First-principles data

In the lab, PbSe (Fm-3m) shows a cohesive energy of 523 kJ/mol (heats of formation). In the lab, PbSe (clausthalite, cubic, Fm-3m) shows a density of 8.1 g/cm³ (single crystal). According to r2SCAN+rVV10, tetragonal lead selenide (PbSe) (I4<sub>1</sub>/amd, #141) has a crystallographic density D<sub>x</sub> of 8.22 g/cm^3 and a cohesive energy E<sub>c</sub> of 3.54 eV atom⁻¹.
At the r2SCAN+rVV10 level, orthorhombic LiInSiS<sub>4</sub> (Imma, #74) shows a crystallographic density D<sub>x</sub> of 3.48 g/cm^3, a decomposition energy ΔE<sub>d</sub> (compound minus competing phases) of 120 meV atom⁻¹ and a cohesive energy E<sub>c</sub> of 3.91 eV atom⁻¹.
According to r2SCAN+rVV10, Ba6SrBi3F8 (Pbam) has a crystallographic density D<sub>x</sub> of 6.07 g/cm^3, a decomposition energy ΔE<sub>d</sub> (compound minus competing phases) of 6 meV atom⁻¹ and a cohesive energy E<sub>c</sub> of 4.86 eV atom⁻¹.
According to r2SCAN, monoclinic NaMoF<sub>4</sub> (P2<sub>1</sub>/c, #14) has a crystallographic density D<sub>x</sub> of 3.96 g/cm^3, a decomposition energy ΔE<sub>d</sub> (compound minus competing phases) of 14 meV atom⁻¹ and a cohesive energy E<sub>c</sub> of 4.45 eV atom⁻¹.
According to r2SCAN, tetragonal Zr<sub>3</sub>Zn (P4/mmm, #123) has a crystallographic density D<sub>x</sub> of 6.69 g/cm^3, a cohesive energy E<sub>c</sub> of 4.76 eV atom⁻¹ and a total DOS at the Fermi energy of 1.012 per eV per atom.
At the r2SCAN+U level, orthorhombic CaV<sub>2</sub>O<sub>4</sub> (C222<sub>1</sub>, #20) shows a crystallographic density D<sub>x</sub> of 4.62 g/cm^3 and a decomposition energy ΔE<sub>d</sub> (compound minus competing phases) of 9 meV atom⁻¹.
At the r2SCAN level, trigonal Nb<sub>3</sub>W<sub>2</sub>S<sub>10</sub> (P-3m1, #164) shows a crystallographic density D<sub>x</sub> of 5.39 g/cm^3, a decomposition energy ΔE<sub>d</sub> (compound minus competing phases) of 56 meV atom⁻¹, a cohesive energy E<sub>c</sub> of 5.35 eV atom⁻¹ and a total DOS at the Fermi energy of 0.32 per eV per atom.
At the r2SCAN level, orthorhombic SrPbHf<sub>2</sub>O<sub>6</sub> (Pmn2<sub>1</sub>, #31) shows a crystallographic density D<sub>x</sub> of 8.99 g/cm^3, a decomposition energy ΔE<sub>d</sub> (compound minus competing phases) of 11 meV atom⁻¹ and a cohesive energy E<sub>c</sub> of 6.64 eV atom⁻¹.
According to r2SCAN+rVV10, YAl3N4 (Cm) has a crystallographic density D<sub>x</sub> of 3.86 g/cm^3, a decomposition energy ΔE<sub>d</sub> (compound minus competing phases) of 282 meV atom⁻¹ and a cohesive energy E<sub>c</sub> of 5.83 eV atom⁻¹.
According to r2SCAN, monoclinic tristrontium tungstate (Sr<sub>3</sub>WO<sub>6</sub>) (P2<sub>1</sub>/c, #14) has a crystallographic density D<sub>x</sub> of 6.11 g/cm^3, a decomposition energy ΔE<sub>d</sub> (compound minus competing phases) of 6 meV atom⁻¹ and a cohesive energy E<sub>c</sub> of 6.03 eV atom⁻¹.
According to r2SCAN, cubic V<sub>6</sub>AlAs (F4<sub>1</sub>32, #210) has a crystallographic density D<sub>x</sub> of 6.32 g/cm^3, a decomposition energy ΔE<sub>d</sub> (compound minus competing phases) of 58 meV atom⁻¹, a cohesive energy E<sub>c</sub> of 4.64 eV atom⁻¹ and a total DOS at the Fermi energy of 1.46 per eV per atom.
According to r2SCAN, Pd2HfS4 (I41/a) has a crystallographic density D<sub>x</sub> of 6.90 g/cm^3, a decomposition energy ΔE<sub>d</sub> (compound minus competing phases) of 54 meV atom⁻¹ and a cohesive energy E<sub>c</sub> of 4.75 eV atom⁻¹.